Computed values

Calculations on tetragonal BaPbRu2O6 (barium lead ruthenium oxide) [P4/mmm] with r2SCAN (remark: doubtful: it includes the strain energy of another functional's geometry) yield an enthalpy of formation of -1.58 eV per atom.

With LDA, we obtain for Zr3Ag3In2 [Pmm2] (remark: doubtful: it includes the strain energy of another functional's geometry) an enthalpy of formation of -0.08 eV per atom.

Calculations on orthorhombic TiNbO4 (titanium niobium oxide) [Cmmm] with PBE yield an enthalpy of formation of -2.75 eV per atom.

Calculations on orthorhombic HgB2CGe [Pmn2_1] with PBEsol yield an enthalpy of formation of 0.53 eV per atom.